Simulation summary

When BP:Se (F-43m, [Se] = 2.7×10²¹ cm⁻³, 6.25% of the P sublattice) (neutral dopants arranged periodically, fixed undoped r2SCAN cell, without spin-orbit interaction) is calculated with TASK on r²SCAN geometries (remark: not checked against measurements), the Fermi energy referenced to the CBM (RBA, dopant-free host, same electron density) is 0.496 eV and the DOS at the Fermi level in the rigid-band approximation (undoped host, same electron density) is 8.7e+21 per eV per cm³. We ran LAK on r²SCAN geometries on GaP (F-43m) with Te on 1.56% of the P sites (3.9×10²⁰ cm⁻³) (periodic array of neutral dopants, at the undoped r2SCAN lattice, no spin-orbit coupling) (remark: not checked against measurements) and found that its Fermi energy referenced to the CBM (RBA, dopant-free host, same electron density) is 0.138 eV and its DOS at the Fermi level in the rigid-band approximation (undoped host, same electron density) is 4.5e+21 per eV per cm³.